- MgSi8C8 (R-3m), temperature: 300: DFT (r2SCAN) largest eigenvalue of κ_lat (r2SCAN, phonon BTE, T = 300 K) 137.25 W/(m·K), r2SCAN-BTE orientationally averaged lattice thermal conductivity at 300 K in the isotopically pure limit 124.52 W/(m·K), r2SCAN BTE 4ph share of heat-carrying phonon scattering at T = 300 K 6.0 %, phonon mean free path at which the normalized cumulative κL reaches 0.5 (BTE with r2SCAN, T = 300 K) 89.5 nm, κL along a at 300 K (BTE, r2SCAN) 137.25 W/(m·K), phonon thermal conductivity along b at 300 K from r²SCAN Boltzmann transport calculations 137.25 W/(m·K)
- wurtzite BeTe (P63mc), temperature: 300: DFT (r2SCAN) largest eigenvalue of κ_lat (r2SCAN, phonon BTE, T = 300 K) 61.29 W/(m·K), r2SCAN-BTE orientationally averaged lattice thermal conductivity at 300 K in the isotopically pure limit 118.67 W/(m·K), r2SCAN BTE 4ph share of heat-carrying phonon scattering at T = 300 K 10.4 %, phonon mean free path at which the normalized cumulative κL reaches 0.5 (BTE with r2SCAN, T = 300 K) 138.2 nm, κL along a at 300 K (BTE, r2SCAN) 61.29 W/(m·K), phonon thermal conductivity along b at 300 K from r²SCAN Boltzmann transport calculations 61.29 W/(m·K)
- RaPo (Fm-3m), temperature: 300: r2SCAN+rVV10 largest eigenvalue of κ_lat (r2SCAN, phonon BTE, T = 300 K) 5.97 W/(m·K), r2SCAN-BTE orientationally averaged lattice thermal conductivity at 300 K in the isotopically pure limit 5.97 W/(m·K), r2SCAN BTE 4ph share of heat-carrying phonon scattering at T = 300 K 21.0 %, phonon mean free path at which the normalized cumulative κL reaches 0.5 (BTE with r2SCAN, T = 300 K) 33.8 nm, κL along a at 300 K (BTE, r2SCAN) 5.97 W/(m·K), phonon thermal conductivity along b at 300 K from r²SCAN Boltzmann transport calculations 5.97 W/(m·K)
- AgZn2BO4 (I-42m): DFT (r2SCAN) largest eigenvalue of κ_lat (r2SCAN, phonon BTE, T = 300 K) 7.32 W/(m·K)